At the r2SCAN+SOC level, La2AgZn4Ge3 [P-4m2] shows a D(E) averaged from about 0.4 eV below to about 0.4 eV above EF of 0.260 states/eV per atom.
According to v2-sregTM, neutral B at an interstitial site in trigonal NiCu2 [#164] (27-atom cell) has a D(E) averaged from about 0.4 eV below to about 0.4 eV above EF of 0.594 states/eV per atom.
At the r²SCAN level, monoclinic Ti9Ta2Pd16 [#8] (close pair) shows a D(E) averaged from about 0.4 eV below to about 0.4 eV above EF of 0.717 states/eV per atom and an E_int of the pair (< 0 for attraction) of -0.445 eV.
At the GAM level, V3Co4Ga [Fmmm] shows a D(E) averaged from about 0.4 eV below to about 0.4 eV above EF of 0.820 states/eV per atom, an electron spin polarization in an energy window around EF of 61.81 % and a maximum local spin moment of 1.303 Bohr magnetons.
At the r²SCAN level, a Co-on-Ir substitution in Cu3Au-type NbIr3 (4.17% Co) shows a D(E) averaged from about 0.4 eV below to about 0.4 eV above EF of 0.411 states/eV per atom.
At the HSE06 level, a Nb-on-Zr substitution in cubic Laves phase ZrMo2 (1 in 8) shows a D(E) averaged from about 0.4 eV below to about 0.4 eV above EF of 0.379 states/eV per atom.
According to HSE06, a neutral La-site vacancy (5-fold site) in rhombohedral La8As3P3N [#166] (30-atom cell) has a D(E) averaged from about 0.4 eV below to about 0.4 eV above EF of 0.347 states/eV per atom.
According to GGA-PBEsol, a Sn-on-In substitution in tetragonal AuCuIn [#107] (20% Sn) has a D(E) averaged from about 0.4 eV below to about 0.4 eV above EF of 0.294 states/eV per atom.
At the SG4 level, hexagonal Sc3RuGa2Al3 [#189] shows a D(E) averaged from about 0.4 eV below to about 0.4 eV above EF of 0.570 states/eV per atom.
According to GGA-PBEsol, a Mn-on-Co substitution in orthorhombic Rb2CoSe2 [#72] (1 in 6) (remark: not the ground state) has a D(E) averaged from about 0.4 eV below to about 0.4 eV above EF of 0.591 states/eV per atom, an electron spin polarization in an energy window around EF of -55.46 %, a cell spin magnetic moment of 19.97 Bohr magnetons and a maximum local spin moment of 4.096 Bohr magnetons.
At the r²SCAN level, a Pb-on-Nb substitution (5-fold site) in tetragonal BaNb4O6 [#123] (12.5% Pb) shows a D(E) averaged from about 0.4 eV below to about 0.4 eV above EF of 0.215 states/eV per atom.
According to GGA-PBEsol, cubic CuSbTe [#198] has a D(E) averaged from about 0.4 eV below to about 0.4 eV above EF of 0.459 states/eV per atom.
At the MS-B86bl level, neutral He at an interstitial site in tetragonal YRuGa5 [#123] (28-atom cell) shows a D(E) averaged from about 0.4 eV below to about 0.4 eV above EF of 0.322 states/eV per atom.
At the HSE12s level, a Zn-on-Au substitution (next to 4 Au, 6 Pd and 2 Sc) in monoclinic Sc2Pd5Au5 [#12] (1 in 15) shows a D(E) averaged from about 0.4 eV below to about 0.4 eV above EF of 0.250 states/eV per atom.
According to LDA, hexagonal Mo2P3 [#187] has a D(E) averaged from about 0.4 eV below to about 0.4 eV above EF of 0.218 states/eV per atom.
According to r2SCAN+SOC, a neutral Al-on-Sn antisite (4-fold site) in tetragonal BaAl2Sn2 [#129] (30-atom cell) has a D(E) averaged from about 0.4 eV below to about 0.4 eV above EF of 0.336 states/eV per atom.
According to r2SCAN+D3(BJ)-ATM, Nb8C3N5 [Amm2] has a D(E) averaged from about 0.4 eV below to about 0.4 eV above EF of 0.425 states/eV per atom.
According to r2SCAN-L, monoclinic Cr2Ti4TaNbN8 [#12] has a D(E) averaged from about 0.4 eV below to about 0.4 eV above EF of 0.519 states/eV per atom, an electron spin polarization in an energy window around EF of 10.20 % and a maximum local spin moment of 2.309 Bohr magnetons.
According to r2SCAN-L, HfNb2Al2 [P4/mbm] has a D(E) averaged from about 0.4 eV below to about 0.4 eV above EF of 0.672 states/eV per atom.
According to r2SCAN+SOC, tetragonal Sr2Ag3InGa4 [#115] has a D(E) averaged from about 0.4 eV below to about 0.4 eV above EF of 0.440 states/eV per atom.
According to r²SCAN, an Ag-on-Ta substitution (3-fold site) in hexagonal tantalum(III) nitride [#189] (11.1% Ag) has a D(E) averaged from about 0.4 eV below to about 0.4 eV above EF of 0.245 states/eV per atom.
According to r²SCAN, a Lu-on-Sn substitution in hexagonal Ni3Sn (1 in 6) has a D(E) averaged from about 0.4 eV below to about 0.4 eV above EF of 0.828 states/eV per atom.
At the HSE06 level, a Ga-on-Si substitution (next to 2 Ge and 8 W) in monoclinic W10GeSi5 [#5] (1 in 10) shows a D(E) averaged from about 0.4 eV below to about 0.4 eV above EF of 0.409 states/eV per atom.
According to GGA-PBEsol, a Ce-on-Zr substitution in AlB2-type zirconium boride (1 in 8) has a D(E) averaged from about 0.4 eV below to about 0.4 eV above EF of 0.280 states/eV per atom.
At the HSE06 level, a neutral Pd-site vacancy (next to 8 Pd and 4 Sc) in tetragonal MgScPd6 [#123] (32-atom cell) shows a D(E) averaged from about 0.4 eV below to about 0.4 eV above EF of 0.521 states/eV per atom.
At the r²SCAN level, a neutral Zr-site vacancy (site 3 of 3) in monoclinic Zr3Nb4N7 [#8] (42-atom cell) shows a D(E) averaged from about 0.4 eV below to about 0.4 eV above EF of 0.245 states/eV per atom.
According to HSE06, Ge2Si13C [Cm] has a D(E) averaged from about 0.4 eV below to about 0.4 eV above EF of 0.018 states/eV per atom.
At the r²SCAN level, rhombohedral AuCu5Sn6 [#148] shows a D(E) averaged from about 0.4 eV below to about 0.4 eV above EF of 0.316 states/eV per atom.
At the GGA-PBEsol level, neutral B at an interstitial site in monoclinic TaNb6C3N4 [#8] (42-atom cell) shows a D(E) averaged from about 0.4 eV below to about 0.4 eV above EF of 0.360 states/eV per atom.
According to optB88-vdW, a Lu-on-Sc substitution (14-fold site) in monoclinic Sc4O [#15] (1 in 24) has a D(E) averaged from about 0.4 eV below to about 0.4 eV above EF of 1.406 states/eV per atom.
At the GGA-PBEsol level, BaPd2Ge [P63/mmc] shows a D(E) averaged from about 0.4 eV below to about 0.4 eV above EF of 0.560 states/eV per atom.
At the BEEF-vdW level, a neutral Sr vacancy (3-fold site) in Sr5BiAs2 [I4/mcm] (32-atom cell) shows a D(E) averaged from about 0.4 eV below to about 0.4 eV above EF of 0.255 states/eV per atom.